Calculated properties

an adsorbed iron cluster of 2 atoms on single-layer WSe2 (lowest-energy isomer identified, without surface reaction) was studied in rev-vdW-DF2 (remark: the same calculation in r2SCAN+rVV10 missed its lab check; rests on an intact structure that is metastable against reacting with the surface), where its binding energy per atom against isolated adatoms (positive if bound) equals 0.42 eV, its energy to detach one atom as an isolated adatom equals 0.85 eV, its energy per atom relative to the bulk metal equals 3.06 eV and its binding energy per atom against free atoms (positive if bound) equals 1.97 eV.

Ti 4-atom cluster supported on TiN(111) with a complete O layer occupying the next layer of N sites (lowest-energy isomer identified, without surface reaction) was studied in GGA-PBEsol (remark: the same calculation in r2SCAN+rVV10 missed its lab check; rests on an intact structure that is metastable against reacting with the surface; its magnetic state differs between methods; an idealized termination), where its binding energy per atom against isolated adatoms (positive if bound) equals -0.75 eV, its energy to detach one atom as an isolated adatom equals -1.06 eV, its energy per atom relative to the bulk metal equals 0.24 eV, its binding energy per atom against free atoms (positive if bound) equals 5.58 eV and its energy to split into adsorbed clusters of 2 and 2 atoms equals -0.91 eV.

Within GGA-PBEsol, Au_6 cluster on the clean GaN(10-10) surface (lowest-energy isomer identified, without surface reaction) (remark: the same calculation in r2SCAN+rVV10 missed its lab check; a larger cell may hold a lower, longer shape) is found to have a binding energy per atom against isolated adatoms (positive if bound) of 0.93 eV, an energy to detach one atom as an isolated adatom of 1.09 eV, an energy per atom relative to the bulk metal of 0.69 eV, a binding energy per atom against free atoms (positive if bound) of 3.04 eV, an energy to split into adsorbed clusters of 4 and 2 atoms of 0.70 eV and an energy to split into adsorbed clusters of 3 and 3 atoms of 1.44 eV.

Within rev-vdW-DF2, Mn_5 supported on single-layer h-BN (lowest-energy isomer identified, without surface reaction) (remark: the same calculation in r2SCAN+rVV10 missed its lab check; a cluster changed between flat and heaped in this method; the flat form may be barely stable, or a saddle; its magnetic state differs between methods) is found to have a binding energy per atom against isolated adatoms (positive if bound) of 1.33 eV, an energy to detach one atom as an isolated adatom of 2.85 eV, a binding energy per atom against free atoms (positive if bound) of 1.49 eV and an energy to split into adsorbed clusters of 3 and 2 atoms of 3.87 eV.

Within rev-vdW-DF2, a 4-atom Pd cluster on graphene (lowest form found, unreacted with the surface) (remark: the same calculation in r2SCAN+rVV10 missed its lab check) is found to have a binding energy per atom against isolated adatoms (positive if bound) of 0.73 eV, an energy to detach one atom as an isolated adatom of 1.59 eV, an energy per atom relative to the bulk metal of 1.97 eV, a binding energy per atom against free atoms (positive if bound) of 2.05 eV and an energy to split into adsorbed clusters of 2 and 2 atoms of 1.83 eV.

Within GGA-PBEsol, Cu_5 cluster on the clean TiC(100) surface (lowest-energy isomer identified, without surface reaction) (remark: the same calculation in r2SCAN+rVV10 missed its lab check) is found to have a binding energy per atom against isolated adatoms (positive if bound) of 0.74 eV, an energy to detach one atom as an isolated adatom of 0.69 eV, an energy per atom relative to the bulk metal of 0.71 eV, a binding energy per atom against free atoms (positive if bound) of 3.37 eV and an energy to split into adsorbed clusters of 3 and 2 atoms of 1.14 eV.

Within r2SCAN+rVV10, Ru_4 cluster on the clean ZrN(100) surface (lowest-energy isomer identified, without surface reaction) (remark: this method missed its lab check) is found to have a binding energy per atom against isolated adatoms (positive if bound) of 0.49 eV, an energy per atom relative to the bulk metal of 1.65 eV, a binding energy per atom against free atoms (positive if bound) of 5.02 eV and an energy to split into adsorbed clusters of 2 and 2 atoms of 0.66 eV.

Within GGA-PBEsol, the Rh_2 cluster on NH2/H-terminated Si(100)-(2×1) (one NH2 and one H per dimer, all NH2 on the same side of the dimer row) (lowest-energy structure found, surface reactions included) (remark: the same calculation in r2SCAN+rVV10 missed its lab check; may include a change of the surface itself; an atom lies within the surface; it reacts with the surface, and a lower structure may well be missing) is found to have a binding energy per atom against isolated adatoms (positive if bound) of 0.24 eV, an energy per atom relative to the bulk metal of 0.43 eV and a binding energy per atom against free atoms (positive if bound) of 6.24 eV.

5-atom Cu nanocluster on bare Si-Co-Si-terminated CoSi2(111) (lowest-energy isomer identified, without surface reaction) was studied in r2SCAN+rVV10 (remark: this method missed its lab check; a larger cell may hold a lower, longer shape), where its binding energy per atom against isolated adatoms (positive if bound) equals -0.61 eV, its energy to detach one atom as an isolated adatom equals -1.12 eV, its energy per atom relative to the bulk metal equals -0.04 eV and its binding energy per atom against free atoms (positive if bound) equals 4.17 eV.

Sb 2-atom cluster on α-cristobalite SiO2(101) with 4.9 F per square nanometre (lowest-energy isomer identified, without surface reaction) was studied in r2SCAN+rVV10 (remark: this method missed its lab check), where its binding energy per atom against isolated adatoms (positive if bound) equals 1.38 eV, its energy to detach one atom as an isolated adatom equals 2.76 eV and its binding energy per atom against free atoms (positive if bound) equals 1.55 eV.

an adsorbed antimony cluster of 2 atoms on single-layer MoS2 (lowest-energy isomer identified, without surface reaction) was studied in GGA-PBEsol (remark: the same calculation in r2SCAN+rVV10 missed its lab check), where its binding energy per atom against isolated adatoms (positive if bound) equals 1.37 eV, its energy to detach one atom as an isolated adatom equals 2.74 eV and its binding energy per atom against free atoms (positive if bound) equals 1.84 eV.

Ir_2 cluster on the clean NiAl(110) surface (lowest-energy isomer identified, without surface reaction) was studied in r2SCAN+rVV10 (remark: this method missed its lab check), where its binding energy per atom against isolated adatoms (positive if bound) equals 0.22 eV, its energy to detach one atom as an isolated adatom equals 0.44 eV, its energy per atom relative to the bulk metal equals 1.66 eV and its binding energy per atom against free atoms (positive if bound) equals 5.92 eV.